AlMoN2 (R-3m) was studied in PBEsol, where its V/N equals 9.0 Å³/atom.

Al2NP (P3m1) (at 5 GPa) was studied in PBE, where its V/N equals 14.7 Å³/atom.